Calculated properties

Within PBEsol on HSE06 bands+SOC, TiPdGe in F-43m is found to have a directionally averaged electron mobility at 300 K of 104.6 cm2/V·s, a mean μe in the strained plane at 300 K of 104.6 cm2/V·s, a 300 K electron mobility, perpendicular to the plane of strain of 104.6 cm2/V·s, a Tr(μh)/3 at T = 300 K of 69.60 cm2/V·s, a mean in-plane hole mobility at 300 K (plane of strain) of 69.60 cm2/V·s and a 300 K hole mobility in the direction normal to the strained plane of 69.60 cm2/V·s.
Within PBEsol on HSE06 bands+SOC, BeO in F-43m is found to have a directionally averaged electron mobility at 300 K of 854.5 cm2/V·s.
rhombohedral Al4C3 in R-3m (+0.75% biaxial strain in the (11-20) plane) was studied in PBEsol on HSE06 bands+SOC, where its directionally averaged electron mobility at 300 K equals 260.0 cm2/V·s, its mean μe in the strained plane at 300 K equals 257.0 cm2/V·s, its 300 K electron mobility, perpendicular to the plane of strain equals 266.1 cm2/V·s, its Tr(μh)/3 at T = 300 K equals 45.91 cm2/V·s, its mean in-plane hole mobility at 300 K (plane of strain) equals 16.41 cm2/V·s and its 300 K hole mobility in the direction normal to the strained plane equals 104.9 cm2/V·s.
Sc2SSe2 in Immm (at 2 GPa) was studied in PBEsol on HSE06 bands+SOC, where its directionally averaged electron mobility at 300 K equals 112.1 cm2/V·s and its Tr(μh)/3 at T = 300 K equals 165.1 cm2/V·s.
Within PBEsol on HSE06 bands+SOC, r-BN in R3m is found to have a directionally averaged electron mobility at 300 K of 258.4 cm2/V·s, a basal-plane component of the electron mobility tensor at 300 K of 305.2 cm2/V·s, a μe,∥c (300 K) of 164.7 cm2/V·s, a mean μe in the strained plane at 300 K of 305.2 cm2/V·s, a 300 K electron mobility, perpendicular to the plane of strain of 164.7 cm2/V·s and a Tr(μh)/3 at T = 300 K of 147.5 cm2/V·s. As measured, BN (cubic, F-43m) has an electron mobility of 200 cm²/(V s) (300 K) and a hole mobility of 500 cm²/(V s) (300 K, p-type, acceptor concentration 5e18 cm-3).
Within PBEsol on HSE06 bands+SOC, ZrRhSb in F-43m (+1.5% biaxial strain in the (110) plane) is found to have a directionally averaged electron mobility at 300 K of 29.09 cm2/V·s, a mean μe in the strained plane at 300 K of 30.12 cm2/V·s, a 300 K electron mobility, perpendicular to the plane of strain of 27.03 cm2/V·s, a Tr(μh)/3 at T = 300 K of 241.9 cm2/V·s, a mean in-plane hole mobility at 300 K (plane of strain) of 169.1 cm2/V·s and a 300 K hole mobility in the direction normal to the strained plane of 387.4 cm2/V·s.
Within PBEsol on HSE06 bands+SOC, trigonal Se (+0.8% biaxial strain in the (11-20) plane) is found to have a directionally averaged electron mobility at 300 K of 321.6 cm2/V·s, a mean μe in the strained plane at 300 K of 375.5 cm2/V·s and a 300 K electron mobility, perpendicular to the plane of strain of 213.7 cm2/V·s. Measurements on unstrained Se (P3121) find an electron mobility of 2 cm²/(V s) (293 K).
Within PBEsol on HSE06 bands+SOC, CsSnSb in P3m1 is found to have a directionally averaged electron mobility at 300 K of 1025 cm2/V·s, a basal-plane component of the electron mobility tensor at 300 K of 1115 cm2/V·s and a μe,∥c (300 K) of 843.4 cm2/V·s.
Within PBEsol on HSE06 bands+SOC, cubic Li3Sb is found to have a directionally averaged electron mobility at 300 K of 117.5 cm2/V·s, a mean μe in the strained plane at 300 K of 117.5 cm2/V·s, a 300 K electron mobility, perpendicular to the plane of strain of 117.5 cm2/V·s, a Tr(μh)/3 at T = 300 K of 96.05 cm2/V·s, a mean in-plane hole mobility at 300 K (plane of strain) of 96.05 cm2/V·s and a 300 K hole mobility in the direction normal to the strained plane of 96.05 cm2/V·s.
Sc2InAlN4 in R3m (+1.5% biaxial strain in the (0001) plane) was studied in PBEsol on HSE06 bands+SOC, where its directionally averaged electron mobility at 300 K equals 198.2 cm2/V·s, its mean μe in the strained plane at 300 K equals 221.5 cm2/V·s, its 300 K electron mobility, perpendicular to the plane of strain equals 151.7 cm2/V·s, its Tr(μh)/3 at T = 300 K equals 122.4 cm2/V·s, its mean in-plane hole mobility at 300 K (plane of strain) equals 63.80 cm2/V·s and its 300 K hole mobility in the direction normal to the strained plane equals 239.5 cm2/V·s.
MgMoN2 in P63/mmc (-3% biaxial strain in the (10-10) plane) was studied in PBEsol on HSE06 bands+SOC, where its directionally averaged electron mobility at 300 K equals 222.0 cm2/V·s, its mean μe in the strained plane at 300 K equals 182.1 cm2/V·s, its 300 K electron mobility, perpendicular to the plane of strain equals 301.8 cm2/V·s, its Tr(μh)/3 at T = 300 K equals 855.2 cm2/V·s, its mean in-plane hole mobility at 300 K (plane of strain) equals 660.3 cm2/V·s and its 300 K hole mobility in the direction normal to the strained plane equals 1245 cm2/V·s.
LiTaPtCd in F-43m was studied in PBEsol on HSE06 bands+SOC, where its directionally averaged electron mobility at 300 K equals 31.00 cm2/V·s and its Tr(μh)/3 at T = 300 K equals 332.3 cm2/V·s.